According to HSE06+D3(BJ), Hf2ZrPtSe7Te (Pm) (remark: doubtful: it includes the strain energy of another functional's geometry) has a formation energy of -1.1 eV/atom.
At the SCAN level, Hf3InN (Pm-3m) shows a formation energy of -0.8 eV/atom.
At the HSE level, GaP (P-6m2) (remark: doubtful: it includes the strain energy of another functional's geometry) shows a formation energy of 0.2 eV/atom. Measurements on GaP (sphalerite, F-43m) find a formation enthalpy of -24.8 kcal/mol, or -0.538 eV/atom (298 K, from cell with red phosphorus, emf).
At the HSE level, ordered AgGa0.5Al0.5S2 (I-4) (remark: doubtful: it includes the strain energy of another functional's geometry) shows a formation energy of -0.8 eV/atom.
At the r²SCAN+SOC level, Mo3Rh5 (Amm2) shows a formation energy of -0.2 eV/atom.
According to GGA-PBEsol, La3YPSbBi2 (Pm) has a formation energy of -1.2 eV/atom.
At the optB88-vdW level, In2Al2AsBi3 (P3m1) shows a formation energy of 0.0 eV/atom.
At the rVV10 level, SrPb2O2Br2 (C2/m) shows a formation energy of -1.8 eV/atom.
At the r²SCAN+rVV10 level, Co4AlIn2Ge (Pmmm) shows a formation energy of 0.0 eV/atom.
According to DFT-LDA, ordered K0.5Rb1.5PdH2 (Amm2) (remark: doubtful: it includes the strain energy of another functional's geometry) has a formation energy of -0.3 eV/atom.
At the rSCAN level, Li3PSe3S (Cm) (remark: doubtful: it includes the strain energy of another functional's geometry) shows a formation energy of -0.9 eV/atom.
At the PET-OMat-S (machine-learned potential) level, Cd6Te5Se (Cm) shows a formation energy of -0.5 eV/atom.
At the HSE level, TaNi6Ga (P4/mmm) (remark: doubtful: it includes the strain energy of another functional's geometry) shows a formation energy of -0.3 eV/atom.
At the r²SCAN level, Ta2NbAsP2 (Cc) shows a formation energy of -0.9 eV/atom.
According to OFR2, BaHf2As2 (I4/mmm) has a formation energy of -0.9 eV/atom.
According to HSE, Ba3PtN (Pm-3m) (remark: doubtful: it includes the strain energy of another functional's geometry) has a formation energy of -0.4 eV/atom.
According to PET-MAD-S 1.6 (machine-learned potential), NbTaMo4 (Cmmm) has a formation energy of -0.1 eV/atom.
According to vdW-DF3-opt2, Ag5Sn (C2) (remark: doubtful: it includes the strain energy of another functional's geometry) has a formation energy of 0.0 eV/atom.
At the GGA-PBEsol level, LaSc4P4As (Imm2) shows a formation energy of -1.5 eV/atom.
At the HSE level, Na2ZnGeS3Te (Cm) shows a formation energy of -0.8 eV/atom.
According to GGA-PBEsol, MoCu2 (P4/mmm) has a formation energy of 0.9 eV/atom.
According to r²SCAN+rVV10, Ge2TiNbO6 (R3) has a formation energy of -2.3 eV/atom.
According to GGA-PBEsol, Au3PS4 (P-43m) has a formation energy of 0.1 eV/atom.
According to WC, AuInSe2 (R3m) (remark: doubtful: it includes the strain energy of another functional's geometry) has a formation energy of -0.1 eV/atom.